First-principles data

According to DFT (r2SCAN), the Ba-Au-Ga-Al compound Ba2AuGa4Al3 in No. 115 has a permittivity at 633 nm (ε1) of 1.1 and a permittivity at 633 nm (ε2) of 23.
At the DFT (r2SCAN) level, ZrTi4Cu in P4/mmm shows a permittivity at 633 nm (ε1) of -5.9 and a permittivity at 633 nm (ε2) of 23.
According to DFT (r2SCAN), YScIrO6 (yttrium scandium iridium oxide) in No. 163 has a bulk over shear modulus of 2.27, a longitudinal sound speed of 6.31 km/s, a transverse sound speed of 3.32 km/s, a mean sound speed of 3.72 km/s, a Debye temperature of 474 K and a minimum lattice thermal conductivity of 1.3 W/(m K).
At the r²SCAN+rVV10 level, K3LaNp2Te6 (potassium lanthanum neptunium telluride) in No. 12 shows an electron mass (along b) of 0.39 m_e, an electron mass (at 8° from a) of 0.57 m_e and an electron mass (at 8° from the normal to the ab plane) of 0.77 m_e.
According to DFT (r2SCAN), Pt4Cu3Si (platinum copper silicide) in No. 139 has an absorption of a small sphere in water (400 to 700 nm) of 16 μm²/μm³ and an absorption of a small sphere in water (700 to 1350 nm) of 5.2 μm²/μm³.
At the r²SCAN shifted to the HSE06 gap level, K3Np(PO4)2 in No. 11 shows an onset of direct absorption at 1 per μm of 4.14 eV, a calculated onset above band gap of 0.22 eV, an onset of direct absorption at 10 per μm of 5.78 eV, a direct absorption at 589 nm of 0.00 per μm and an efficiency of an ideal solar cell 0.5 μm thick by direct absorption of 0.0 %.
At the hybrid DFT (HSE06) level, RbNa3Be4Cl12 (rubidium sodium beryllium chloride) in No. 155 shows a calculated band gap of 6.92 eV.
At the DFT (r2SCAN) level, Ca4Ag3Ga in P4/mmm shows a width of hyperbolic range of 0.00 eV and a mean interband ε2 from 800 to 2500 nm of 20.
According to r²SCAN shifted to the HSE06 gap, Ag3IO6 in No. 12 has a refractive index at 589 nm (at 33° from c) of 1.16, a refractive index at 589 nm (along b) of 1.52 and a refractive index at 589 nm (at 11° from a) of 2.19.
At the hybrid DFT (HSE06) level, ThCr2Si2-type TlCo2Se2 shows a calculated least direct gap of 0.95 eV.
At the r²SCAN+U+rVV10 level, Tl4CrBr7 (thallium chromium bromide) in No. 12 shows a site moments (Cr) of 3.08 μB.
At the DFT (r2SCAN) level, the Co-Pd-Pt compound Co4PdPt3 in No. 12 shows a net magnetic moment of 1.18 μB per atom.
At the DFT (r2SCAN) level, the Ca-Pd-Ag compound Ca2PdAg3 in No. 8 shows a colour CIELAB (L*) of 84, a colour CIELAB (a*) of 0.00, a colour CIELAB (b*) of 11 and a colour CIELAB (C*) of 11.
At the hybrid DFT (HSE06) level, BaGdCl5 in C2/c shows a calculated band gap of 5.23 eV.
According to DFT (r2SCAN), the Mg-Ag-In compound MgAg12In3 in No. 123 has a nearest neighbours (Ag–Ag) of 2.90 Å, a nearest neighbours (Mg–Ag) of 2.90 Å and a nearest neighbours (Ag–In) of 2.94 Å.
At the DFT (r2SCAN) level, Gd2SiO4(CO3) in No. 2 shows an elastic constant (C11) of 237 GPa, an elastic constant (C12) of 62.0 GPa, an elastic constant (C13) of 75.5 GPa, an elastic constant (C22) of 233 GPa, an elastic constant (C23) of 82.8 GPa and an elastic constant (C33) of 228 GPa.